Relaxed structures from a DFT study of S on Si's site near the interface of pseudomorphic Si0.75Ge0.25 on Si(001)

They can include metastable forms and reference structures, such as a clean host or a free molecule. Learned potentials proposed many of the starting structures, and made any amorphous part.

A periodic cell (Ge30SSi209, charge +1, net moment 1 μB), relaxed in r2SCAN:
240
Lattice="12.174 0 0 0 12.174 0 0 0 32.9198" pbc="T T T"
Si 7.913 0.596 0.69
Si 11.563 1.85 0.693
Si 3.035 3.028 0.712
Si 6.678 4.282 0.693
Ge 10.341 5.471 0.717
Si 1.826 6.68 0.712
Si 5.465 7.92 0.711
Ge 9.118 9.131 0.717
Ge 0.626 10.306 0.695
Si 4.267 11.561 0.718
Ge 0.013 0.025 2.091
Si 3.66 1.215 2.083
Ge 7.311 2.442 2.087
Si 10.971 3.631 2.107
Si 2.408 4.848 2.064
Si 6.107 6.107 2.061
Si 9.752 7.308 2.121
Si 1.231 8.479 2.11
Si 4.857 9.737 2.091
Si 8.474 10.979 2.09
Ge 4.249 5.499 3.442
Si 7.913 6.716 3.442
Si 1.864 0.613 3.47
Si 5.47 1.802 3.465
Si 9.164 3.034 3.478
Si 0.604 4.278 3.462
Si 11.581 7.9 3.478
Si 3.04 9.14 3.47
Si 6.671 10.359 3.464
Ge 10.307 11.574 3.499
Si 6.091 0.01 4.845
Si 3.616 7.324 4.843
Si 7.302 8.528 4.795
Si 10.978 9.719 4.831
Si 2.468 10.981 4.83
Si 9.724 1.252 4.896
Ge 1.215 2.44 4.871
Ge 4.873 3.632 4.88
Ge 8.537 4.885 4.855
Si 0.008 6.084 4.857
Si 7.89 0.654 6.227
Si 1.824 6.694 6.227
Ge 5.484 7.897 6.204
Ge 9.141 9.099 6.209
Ge 0.621 10.381 6.227
Si 4.263 11.627 6.206
Si 11.539 1.837 6.272
Si 3.034 3.059 6.286
Si 6.711 4.266 6.264
Si 10.386 5.477 6.253
Si 0.004 0.044 7.649
Si 3.661 1.238 7.627
Si 7.308 2.456 7.625
Si 10.965 3.665 7.639
Si 2.433 4.891 7.624
Si 6.09 6.071 7.623
Si 9.731 7.266 7.619
Si 1.213 8.514 7.584
Ge 4.888 9.798 7.6
Ge 8.551 10.998 7.622
Si 1.835 0.652 8.998
Si 5.481 1.875 8.986
Si 9.134 3.048 8.998
Si 0.617 4.287 9.004
Si 4.268 5.469 8.98
Si 7.915 6.667 8.975
Ge 11.56 7.937 9.005
Ge 3.01 9.164 8.998
Si 6.719 10.371 8.997
Si 10.384 11.606 9.041
Ge 6.134 0.042 10.371
Si 9.744 1.251 10.393
Si 1.256 2.48 10.369
Si 4.872 3.678 10.377
Si 8.503 4.863 10.351
Si 0.033 6.1 10.386
Ge 3.664 7.29 10.401
Ge 7.328 8.524 10.374
Si 10.958 9.784 10.415
Si 2.384 11.006 10.375
Si 6.702 4.275 11.738
Ge 10.332 5.533 11.738
Si 7.959 0.64 11.797
Ge 11.599 1.858 11.783
Si 3.046 3.108 11.755
Si 1.815 6.703 11.791
Si 5.505 7.895 11.78
Si 9.146 9.178 11.786
Si 0.61 10.374 11.772
Ge 4.232 11.61 11.75
Si 3.638 1.294 13.114
Si 7.322 2.472 13.117
Si 6.115 6.085 13.132
Si 9.705 7.353 13.146
Si 1.249 8.555 13.122
Ge 10.983 3.737 13.234
Si 2.448 4.912 13.169
Ge 4.899 9.74 13.162
Si 8.548 10.983 13.17
Si 0.017 12.17 13.167
Si 1.847 0.671 14.469
Ge 5.475 1.87 14.528
Si 9.092 3.08 14.523
Si 4.286 5.514 14.508
Si 7.907 6.712 14.521
Ge 11.565 7.972 14.512
Si 3.031 9.147 14.534
Si 10.379 11.572 14.545
Si 0.674 4.366 14.618
Si 6.737 10.373 14.554
Si 3.723 7.347 15.844
Si 2.494 11.052 15.815
Si 6.099 0.011 15.908
Ge 9.716 1.238 15.908
Ge 1.219 2.464 15.924
Si 4.835 3.719 15.922
Si 8.447 4.864 15.881
Si 7.328 8.532 15.899
Si 10.962 9.756 15.952
Ge 12.144 6.188 16.061
Si 0.673 10.497 17.175
Si 7.888 0.604 17.3
Si 11.558 1.826 17.303
Si 3.009 3.19 17.31
Si 6.656 4.275 17.281
Si 10.225 5.412 17.277
Si 5.488 7.944 17.263
Si 9.139 9.104 17.301
Si 4.264 11.64 17.265
S 2.014 8.853 18.07
Si 0.982 6.898 18.165
Si 3.647 1.31 18.634
Si 7.284 2.442 18.641
Si 6.03 6.095 18.635
Si 9.615 7.215 18.642
Si 4.978 9.817 18.616
Si 8.558 10.954 18.635
Si 0.024 0.011 18.673
Si 10.923 3.63 18.669
Si 2.322 4.988 18.755
Si 11.542 7.597 19.895
Si 1.855 0.621 20.002
Si 5.474 1.835 20.013
Si 9.109 3 20.019
Si 4.229 5.484 20.021
Si 7.828 6.654 20.03
Si 3.196 9.21 20.003
Si 6.765 10.364 20.019
Si 10.385 11.506 19.997
Si 0.56 4.172 20.086
Si 11.053 9.597 21.223
Si 6.094 0 21.364
Si 9.741 1.161 21.366
Si 1.201 2.369 21.415
Si 4.844 3.646 21.374
Si 8.488 4.827 21.379
Si 3.603 7.3 21.353
Si 7.294 8.506 21.369
Si 2.425 10.964 21.355
Si 12.103 5.962 21.453
Si 7.916 0.578 22.732
Si 3.03 3.024 22.739
Si 6.668 4.234 22.74
Si 1.783 6.672 22.727
Si 5.451 7.921 22.72
Si 9.189 9.066 22.657
Si 0.601 10.29 22.687
Si 4.271 11.544 22.717
Si 11.54 1.774 22.751
Si 10.281 5.409 22.792
Si 8.552 10.9 24.046
Si 3.644 1.191 24.084
Si 7.295 2.404 24.094
Si 10.931 3.593 24.123
Si 2.42 4.853 24.09
Si 6.061 6.076 24.078
Si 9.724 7.277 24.097
Si 1.208 8.498 24.09
Si 4.859 9.727 24.095
Si 12.158 12.112 24.076
Si 1.813 0.572 25.434
Si 5.471 1.792 25.448
Si 4.247 5.46 25.448
Si 7.889 6.683 25.447
Si 3.033 9.112 25.45
Si 6.714 10.314 25.426
Si 10.339 11.525 25.449
Si 9.107 3.003 25.474
Si 0.594 4.238 25.452
Si 11.554 7.89 25.452
Si 9.729 1.178 26.82
Si 1.21 2.406 26.8
Si 4.862 3.627 26.802
Si 8.504 4.85 26.808
Si 12.163 6.066 26.814
Si 3.643 7.286 26.809
Si 7.295 8.502 26.814
Si 10.948 9.712 26.818
Si 2.428 10.937 26.811
Si 6.094 12.14 26.798
Si 7.902 0.581 28.177
Si 11.56 1.807 28.169
Si 3.037 3.022 28.163
Si 6.681 4.24 28.171
Si 10.332 5.459 28.169
Si 1.818 6.681 28.17
Si 5.468 7.895 28.169
Si 9.121 9.111 28.177
Si 0.603 10.331 28.172
Si 4.261 11.543 28.163
Si 3.654 1.202 29.527
Si 7.295 2.415 29.532
Si 10.95 3.636 29.533
Si 2.431 4.853 29.525
Si 6.072 6.068 29.53
Si 9.727 7.284 29.532
Si 1.215 8.508 29.533
Si 4.866 9.72 29.528
Si 8.515 10.938 29.541
Si 0.001 12.159 29.531
Si 1.828 0.597 30.892
Si 5.471 1.816 30.902
Si 9.12 3.027 30.892
Si 0.609 4.252 30.889
Si 4.249 5.467 30.899
Si 7.895 6.683 30.888
Si 11.558 7.896 30.882
Si 3.047 9.114 30.893
Si 6.684 10.335 30.895
Si 10.348 11.561 30.89
Si 8.493 4.856 32.241
Si 0.017 6.087 32.247
Si 7.272 8.504 32.248
Si 10.951 9.726 32.226
Si 2.47 10.952 32.244
Si 9.741 1.21 32.261
Si 1.22 2.428 32.253
Si 4.855 3.645 32.265
Si 3.647 7.294 32.269
Si 6.084 12.163 32.262

A periodic cell (Ge30SSi209, charge +2), relaxed in HSE06:
240
Lattice="12.174 0 0 0 12.174 0 0 0 32.9198" pbc="T T T"
Si 7.914 0.599 0.686
Si 11.564 1.855 0.691
Si 3.037 3.032 0.709
Si 6.679 4.288 0.688
Ge 10.343 5.474 0.714
Si 1.83 6.684 0.708
Si 5.469 7.927 0.705
Ge 9.12 9.135 0.714
Ge 0.629 10.307 0.69
Si 4.27 11.566 0.715
Ge 0.012 0.026 2.086
Si 3.659 1.216 2.079
Ge 7.31 2.444 2.082
Si 10.97 3.632 2.105
Si 2.406 4.849 2.059
Si 6.107 6.111 2.053
Si 9.752 7.309 2.12
Si 1.231 8.478 2.108
Si 4.856 9.739 2.086
Si 8.469 10.98 2.087
Ge 4.249 5.497 3.435
Si 7.911 6.711 3.435
Si 1.865 0.611 3.466
Si 5.469 1.797 3.46
Si 9.164 3.029 3.476
Si 0.603 4.276 3.459
Si 11.582 7.893 3.476
Si 3.04 9.136 3.465
Si 6.668 10.354 3.46
Ge 10.304 11.569 3.496
Si 6.088 0.004 4.838
Si 3.61 7.319 4.838
Si 7.295 8.517 4.787
Si 10.974 9.709 4.826
Si 2.468 10.976 4.822
Si 9.719 1.246 4.895
Ge 1.209 2.435 4.87
Ge 4.869 3.626 4.876
Ge 8.533 4.879 4.852
Si 0.005 6.077 4.855
Si 7.886 0.643 6.222
Si 1.822 6.681 6.222
Ge 5.479 7.881 6.203
Ge 9.136 9.079 6.2
Ge 0.621 10.37 6.22
Si 4.261 11.619 6.198
Si 11.532 1.827 6.272
Si 3.031 3.049 6.285
Si 6.708 4.252 6.263
Si 10.384 5.463 6.251
Si 0 0.031 7.642
Si 3.659 1.226 7.62
Si 7.303 2.44 7.621
Si 10.956 3.651 7.641
Si 2.428 4.877 7.622
Si 6.078 6.049 7.625
Si 9.721 7.246 7.616
Si 1.208 8.498 7.577
Ge 4.884 9.788 7.594
Ge 8.542 10.979 7.612
Si 1.834 0.633 8.987
Si 5.479 1.855 8.982
Si 9.123 3.031 8.998
Si 0.614 4.266 8.999
Si 4.26 5.439 8.988
Si 7.903 6.646 8.972
Ge 11.554 7.917 8.997
Ge 3.006 9.145 8.993
Si 6.712 10.356 8.998
Si 10.379 11.58 9.024
Ge 6.125 0.028 10.377
Si 9.733 1.216 10.371
Si 1.256 2.455 10.357
Si 4.864 3.641 10.386
Si 8.478 4.843 10.354
Si 0.026 6.077 10.378
Ge 3.66 7.268 10.4
Ge 7.315 8.502 10.371
Si 10.952 9.763 10.406
Si 2.377 10.988 10.366
Ge 11.595 1.804 11.748
Ge 10.318 5.508 11.726
Si 7.96 0.628 11.793
Si 3.042 3.049 11.764
Si 6.68 4.258 11.757
Si 1.81 6.669 11.784
Si 5.499 7.87 11.789
Si 9.137 9.164 11.773
Si 0.607 10.346 11.76
Ge 4.221 11.582 11.754
Si 7.323 2.455 13.123
Si 2.447 4.867 13.146
Si 9.684 7.335 13.127
Si 1.242 8.526 13.106
Si 3.61 1.233 13.154
Ge 10.955 3.67 13.181
Si 6.088 6.067 13.163
Ge 4.89 9.716 13.169
Si 8.537 10.966 13.159
Si 0.012 12.132 13.159
Si 1.815 0.571 14.524
Ge 5.476 1.835 14.522
Si 9.092 3.072 14.535
Si 0.66 4.259 14.527
Si 4.251 5.474 14.534
Si 7.904 6.699 14.524
Ge 11.552 7.946 14.48
Si 3.021 9.107 14.528
Si 6.733 10.363 14.548
Si 10.366 11.56 14.524
Ge 9.71 1.218 15.91
Ge 1.23 2.417 15.923
Si 4.877 3.686 15.923
Si 8.506 4.885 15.902
Ge 12.158 6.087 15.924
Si 3.674 7.327 15.904
Si 7.313 8.524 15.889
Si 10.927 9.738 15.921
Si 2.462 10.929 15.899
Si 6.089 12.158 15.916
Si 0.588 10.411 17.238
Si 7.873 0.598 17.306
Si 11.557 1.809 17.303
Si 3.074 3.073 17.29
Si 6.701 4.273 17.279
Si 10.319 5.434 17.295
Si 1.876 6.651 17.269
Si 5.499 7.915 17.266
Si 9.112 9.133 17.28
Si 4.255 11.585 17.271
Si 3.659 1.236 18.649
Si 7.296 2.442 18.646
Si 6.111 6.1 18.64
Si 9.743 7.297 18.61
S 1.226 8.53 18.649
Si 4.862 9.744 18.604
Si 10.949 3.628 18.668
Si 2.453 4.872 18.701
Si 8.489 10.945 18.65
Si 12.164 12.169 18.694
Si 1.833 0.628 20.009
Si 5.481 1.829 20.015
Si 9.118 3.036 20.018
Si 0.605 4.247 20.014
Si 4.3 5.478 20.02
Si 7.93 6.703 20.021
Si 11.521 7.895 20.046
Si 3.09 9.149 20.046
Si 6.669 10.34 20.024
Si 10.312 11.565 20.014
Si 6.084 0.003 21.373
Si 9.729 1.218 21.382
Si 1.217 2.435 21.387
Si 4.876 3.647 21.384
Si 8.521 4.867 21.371
Si 0.034 6.072 21.378
Si 3.64 7.277 21.377
Si 7.301 8.521 21.372
Si 10.967 9.767 21.375
Si 2.404 10.976 21.375
Si 7.909 0.603 22.738
Si 11.559 1.827 22.735
Si 3.046 3.045 22.737
Si 6.699 4.261 22.738
Si 10.342 5.492 22.725
Si 5.475 7.925 22.732
Si 9.13 9.117 22.73
Si 4.265 11.554 22.727
Si 1.828 6.697 22.758
Si 0.606 10.351 22.755
Si 12.169 0.01 24.104
Si 3.645 1.211 24.088
Si 7.305 2.432 24.095
Si 10.961 3.66 24.088
Si 2.436 4.862 24.105
Si 6.077 6.086 24.089
Si 9.74 7.304 24.099
Si 1.216 8.524 24.109
Si 4.867 9.74 24.099
Si 8.53 10.955 24.091
Si 5.476 1.818 25.447
Si 9.131 3.048 25.448
Si 7.906 6.697 25.45
Si 1.825 0.611 25.458
Si 0.605 4.263 25.459
Si 4.261 5.478 25.458
Si 11.561 7.914 25.463
Si 3.045 9.133 25.461
Si 6.701 10.343 25.451
Si 10.347 11.566 25.461
Si 9.74 1.224 26.815
Si 1.216 2.438 26.817
Si 4.867 3.645 26.809
Si 8.515 4.868 26.81
Si 12.171 6.087 26.82
Si 3.651 7.303 26.815
Si 7.305 8.52 26.813
Si 10.956 9.742 26.82
Si 2.435 10.961 26.817
Si 6.088 12.171 26.809
Si 7.91 0.611 28.17
Si 11.566 1.83 28.177
Si 3.045 3.045 28.174
Si 6.69 4.255 28.171
Si 10.34 5.475 28.172
Si 1.826 6.699 28.175
Si 5.479 7.91 28.169
Si 9.128 9.132 28.176
Si 0.611 10.35 28.175
Si 4.262 11.566 28.174
Si 0.005 0.003 29.532
Si 3.653 1.221 29.535
Si 7.298 2.431 29.535
Si 10.954 3.654 29.54
Si 2.436 4.873 29.532
Si 6.077 6.081 29.529
Si 9.732 7.301 29.529
Si 1.221 8.525 29.534
Si 4.873 9.735 29.525
Si 8.52 10.962 29.533
Si 1.829 0.609 30.895
Si 5.474 1.827 30.903
Si 9.123 3.039 30.893
Si 0.615 4.265 30.892
Si 4.255 5.48 30.9
Si 7.9 6.695 30.884
Si 11.562 7.907 30.879
Si 3.055 9.125 30.891
Si 6.691 10.351 30.889
Si 10.351 11.574 30.887
Si 8.494 4.866 32.237
Si 0.019 6.098 32.246
Si 7.274 8.515 32.241
Si 10.952 9.735 32.22
Si 2.475 10.961 32.24
Si 9.742 1.218 32.259
Si 1.22 2.438 32.254
Si 4.856 3.654 32.264
Si 3.65 7.304 32.267
Si 6.086 12.171 32.259

A periodic cell (Ge30SSi209, charge +1, net moment 1 μB), relaxed in HSE06:
240
Lattice="12.174 0 0 0 12.174 0 0 0 32.9198" pbc="T T T"
Si 7.916 0.598 0.686
Si 11.565 1.853 0.691
Si 3.039 3.03 0.71
Si 6.68 4.287 0.688
Ge 10.344 5.473 0.714
Si 1.83 6.682 0.707
Si 5.469 7.926 0.705
Ge 9.12 9.133 0.713
Ge 0.63 10.306 0.69
Si 4.271 11.564 0.715
Ge 0.013 0.025 2.087
Si 3.66 1.215 2.08
Ge 7.311 2.444 2.082
Si 10.97 3.632 2.104
Si 2.406 4.849 2.058
Si 6.107 6.11 2.053
Si 9.752 7.309 2.12
Si 1.232 8.477 2.108
Si 4.857 9.739 2.087
Si 8.47 10.98 2.087
Ge 4.248 5.5 3.436
Si 7.91 6.715 3.435
Si 1.864 0.615 3.467
Si 5.468 1.8 3.46
Si 9.164 3.032 3.476
Si 0.601 4.28 3.458
Si 11.581 7.897 3.476
Si 3.039 9.14 3.465
Si 6.668 10.358 3.46
Ge 10.304 11.573 3.498
Si 6.087 0.008 4.839
Si 3.609 7.324 4.838
Si 7.295 8.523 4.787
Si 10.973 9.713 4.828
Si 2.467 10.98 4.823
Si 9.717 1.25 4.896
Ge 1.205 2.44 4.869
Ge 4.867 3.63 4.876
Ge 8.531 4.884 4.852
Si 0.003 6.082 4.855
Si 7.883 0.651 6.224
Si 1.819 6.691 6.222
Ge 5.479 7.892 6.2
Ge 9.133 9.088 6.203
Ge 0.618 10.379 6.223
Si 4.259 11.627 6.2
Si 11.529 1.836 6.274
Si 3.024 3.059 6.283
Si 6.705 4.26 6.262
Si 10.381 5.473 6.251
Si 12.171 0.04 7.645
Si 3.649 1.237 7.616
Si 7.299 2.45 7.621
Si 10.951 3.662 7.641
Si 2.425 4.889 7.622
Si 6.078 6.062 7.621
Si 9.718 7.255 7.619
Si 1.205 8.507 7.58
Ge 4.88 9.796 7.596
Ge 8.539 10.987 7.615
Si 1.83 0.646 8.99
Si 5.466 1.872 8.975
Si 9.117 3.045 8.999
Si 0.609 4.281 8.998
Si 4.258 5.46 8.982
Si 7.899 6.657 8.975
Ge 11.55 7.928 9.002
Ge 3.002 9.157 8.997
Si 6.708 10.366 9
Si 10.374 11.592 9.028
Ge 6.105 0.043 10.366
Si 9.728 1.233 10.37
Si 1.251 2.472 10.356
Si 4.864 3.667 10.375
Si 8.474 4.856 10.361
Si 0.022 6.089 10.383
Ge 3.654 7.281 10.405
Ge 7.31 8.512 10.377
Si 10.947 9.775 10.411
Si 2.371 11.001 10.371
Ge 11.59 1.823 11.749
Si 3.043 3.085 11.748
Ge 10.314 5.523 11.734
Si 7.935 0.652 11.773
Si 6.672 4.275 11.762
Si 1.803 6.688 11.791
Si 5.491 7.885 11.796
Si 9.13 9.177 11.777
Si 0.601 10.36 11.765
Ge 4.214 11.595 11.761
Si 3.611 1.274 13.128
Si 7.315 2.47 13.125
Si 9.688 7.351 13.139
Si 1.234 8.541 13.117
Si 8.504 10.995 13.13
Ge 10.957 3.687 13.192
Si 2.443 4.886 13.152
Si 6.077 6.081 13.173
Ge 4.873 9.724 13.184
Si 0.004 12.151 13.156
Si 1.828 0.61 14.49
Ge 5.47 1.842 14.523
Si 9.086 3.086 14.537
Si 0.659 4.287 14.543
Si 7.9 6.713 14.527
Ge 11.549 7.972 14.504
Si 6.726 10.371 14.548
Si 10.325 11.585 14.484
Si 4.241 5.492 14.55
Si 3.005 9.122 14.552
Ge 9.707 1.231 15.907
Ge 1.225 2.429 15.921
Si 4.871 3.69 15.928
Si 8.504 4.898 15.904
Si 3.65 7.332 15.935
Si 7.316 8.534 15.899
Si 10.9 9.805 15.88
Si 2.441 10.986 15.862
Si 6.076 12.159 15.923
Ge 0.004 6.115 15.954
Si 0.518 10.607 17.094
Si 7.87 0.6 17.302
Si 11.541 1.858 17.308
Si 3.081 3.04 17.297
Si 6.701 4.273 17.281
Si 10.315 5.469 17.295
Si 1.888 6.627 17.348
Si 5.499 7.911 17.268
Si 9.127 9.15 17.275
Si 4.239 11.558 17.267
Si 3.661 1.204 18.65
Si 7.296 2.439 18.646
Si 6.119 6.096 18.645
Si 9.773 7.324 18.618
Si 4.837 9.718 18.615
Si 12.144 0.044 18.657
Si 10.94 3.669 18.665
Si 2.471 4.822 18.708
Si 8.486 10.947 18.65
S 1.289 8.351 18.784
Si 1.823 0.597 19.997
Si 5.483 1.811 20.013
Si 9.124 3.03 20.015
Si 0.611 4.227 20.022
Si 4.311 5.456 20.028
Si 7.952 6.701 20.015
Si 6.661 10.324 20.014
Si 10.329 11.552 19.999
Si 11.583 7.842 20.061
Si 3.082 9.063 20.067
Si 9.736 1.2 21.373
Si 1.221 2.405 21.382
Si 4.886 3.625 21.387
Si 8.528 4.858 21.372
Si 0.03 6.03 21.409
Si 3.675 7.244 21.412
Si 7.308 8.509 21.371
Si 10.991 9.738 21.351
Si 2.406 10.933 21.353
Si 6.087 12.158 21.369
Si 7.915 0.587 22.732
Si 11.563 1.805 22.734
Si 3.047 3.026 22.734
Si 6.709 4.244 22.74
Si 10.345 5.457 22.744
Si 5.5 7.897 22.75
Si 9.15 9.105 22.712
Si 0.612 10.333 22.747
Si 4.259 11.532 22.712
Si 1.839 6.671 22.766
Si 3.648 1.19 24.081
Si 7.313 2.413 24.094
Si 10.961 3.63 24.1
Si 2.443 4.84 24.112
Si 6.096 6.064 24.103
Si 9.747 7.289 24.093
Si 1.223 8.507 24.105
Si 4.874 9.724 24.093
Si 8.541 10.936 24.082
Si 0 12.163 24.101
Si 5.479 1.802 25.441
Si 6.708 10.33 25.443
Si 1.829 0.596 25.454
Si 9.134 3.024 25.457
Si 0.61 4.244 25.462
Si 4.269 5.46 25.461
Si 7.922 6.68 25.456
Si 11.567 7.899 25.459
Si 3.051 9.119 25.457
Si 10.351 11.55 25.458
Si 9.744 1.203 26.82
Si 1.222 2.421 26.819
Si 4.874 3.628 26.809
Si 8.526 4.851 26.815
Si 0.002 6.073 26.819
Si 3.656 7.29 26.812
Si 7.311 8.508 26.811
Si 10.961 9.727 26.818
Si 2.44 10.946 26.814
Si 6.094 12.157 26.806
Si 7.912 0.597 28.172
Si 11.57 1.816 28.179
Si 3.05 3.033 28.174
Si 6.696 4.243 28.171
Si 10.348 5.462 28.175
Si 1.83 6.688 28.172
Si 5.483 7.9 28.167
Si 9.132 9.122 28.175
Si 0.615 10.338 28.173
Si 4.267 11.555 28.171
Si 3.658 1.21 29.535
Si 7.303 2.421 29.535
Si 10.96 3.642 29.542
Si 2.441 4.863 29.53
Si 6.081 6.072 29.527
Si 9.735 7.291 29.528
Si 1.224 8.515 29.532
Si 4.876 9.725 29.524
Si 8.523 10.95 29.535
Si 0.009 12.164 29.533
Si 1.833 0.602 30.895
Si 5.477 1.821 30.903
Si 9.127 3.032 30.894
Si 0.619 4.258 30.892
Si 4.258 5.474 30.899
Si 7.903 6.689 30.883
Si 11.565 7.901 30.878
Si 3.057 9.119 30.889
Si 6.693 10.343 30.889
Si 10.353 11.567 30.887
Si 8.496 4.861 32.237
Si 0.022 6.092 32.245
Si 7.275 8.509 32.241
Si 10.954 9.729 32.22
Si 2.478 10.955 32.24
Si 9.745 1.213 32.26
Si 1.223 2.432 32.254
Si 4.858 3.649 32.264
Si 3.652 7.299 32.266
Si 6.088 12.165 32.259
